{"compound": "perovskite CsCdF3", "system": "+3.6% shear strain between [001] and [110]", "method": "PBE+D4", "calculated bandgap [eV]": 3.26}
{"compound": "Sc3CoC4", "space_group": "Immm", "system": "+1% biaxial strain in the (001) plane", "method": "LDA", "calculated bandgap [eV]": 0.00, "experiment": "unstrained Sc3CoC4 (Immm): band gap = 0 eV (a metal, no gap)"}
{"compound": "NaCuH2S2", "space_group": "Pccm", "system": "+1% biaxial strain in the (010) plane, other dimensions held", "method": "r2SCAN", "avg. NN distance r_NN [Å]": 1.764, "minimum first-shell distance around S [Å]": 1.352, "distance from sulfur to the furthest atom in its first coordination sphere [Å]": 1.352}
{"compound": "SnGe2SiO8", "space_group": "Pmmn", "method": "r2SCAN", "orientationally averaged effective hole mass (harmonic average) [m0]": 1.356, "energy relative to the Imm2 ordering [meV/atom]": -2.735}